First-principles data

A neutral yttrium vacancy defect (Vac(Y)) (site 1 of 3) in Y5ZrSb6 (space group C2/m, no. 12) (relative to the pure elements, supercell of 36 atoms) was studied in r²SCAN (remark: doubtful), where its formation energy equals 3.9 eV. Within r²SCAN, In3Ga5NAs7 (space group P1, no. 1) is found to have an avg. NN distance (In) of 2.471 Å. As substituting for N (site 3 of 5) in InGa5N5Sb (space group P3m1) (1 in 15) was studied in LDA, where its DOS within ~0.4 eV of E_F equals 0.127 states/eV per atom. Within r²SCAN, a tungsten substitutional on zirconium (W(Zr)) in ZrRuRhGa (space group F-43m, no. 216) (on 1 of 8 sublattice sites) is found to have an a of 6.249 Å, a mean dopant-site bond length (CN = 8) of 2.630 Å and an atomic volume change ΔΩ/Ω_0 of -0.739 %. Within r²SCAN+rVV10, Co substituting for Cu (site 1 of 4) in Mg3ZrCu8 (space group P3m1) (1 in 24) (remark: doubtful: it includes the strain energy of another functional's geometry) is found to have a substitution energy E_sub of 0.7 eV. WZ AlAs was studied in PBE0, where its median optical transition energy equals 5.848 eV. RbLi2F3 (space group Immm, no. 71) was studied in PBEsol (remark: without LO-TO splitting), where its maximum zone-center phonon frequency (no LO-TO splitting) equals 461 cm⁻¹. Ca substituting for Ba in KBaSb (space group P63/mmc) (1 in 12) was studied in PBEsol, where its substitution energy E_sub equals 0.3 eV. Within r²SCAN+D3(BJ), a nanosheet of VSe5 (space group Cmcm, no. 63) (2L) (remark: doubtful) is found to have a workfunction of 4.6 eV. The (100) facet of InGa2As2Sb (space group I-4m2, no. 119) (6.3 Å slab) was studied in HSE06, where its computed energy band gap equals 0.6 eV. Se substituting for P (site 4 of 5) in Nb8AsP7 (space group Amm2) (1 in 14) was studied in r²SCAN+rVV10, where its DOS within ~0.4 eV of E_F equals 0.270 states/eV per atom. ScHf2Zr4Ti (space group P4/mmm, no. 123) was studied in r²SCAN, where its DOS within ~0.4 eV of E_F equals 1.400 states/eV per atom. A tantalum substitutional on zirconium (Ta(Zr)) (next to 6 Hf and 6 Zr) in HfZr2 (space group P-62m, no. 189) (25% Ta substitution) was studied in r²SCAN, where its a equals 5.488 Å, its c lattice constant equals 5.082 Å, its mean dopant-site bond length (CN = 12) equals 3.127 Å and its atomic volume change ΔΩ/Ω_0 equals -4.426 %. Within PET-OMat-S+D3(BJ) (machine-learned potential), Ga2Te5 (space group Cmc2_1, no. 36) is found to have a volume of 31 Å³/atom. Within PBEsol, BaGe7As10P2 (space group P-1, no. 2) is found to have a hole effective mass (harmonic mean over directions) of 0.357 m_e and an alloy formation enthalpy from the R-3 parent compounds BaGe7P12 and BaGe7As12 of 5.001 meV per atom. MgHfSn2 (space group R-3m, no. 166) was studied in r²SCAN+SOC, where its DOS within ~0.2 eV of E_F equals 0.363 states/eV per atom and its ⟨v_F⟩ equals 8.310 10⁵ m/s.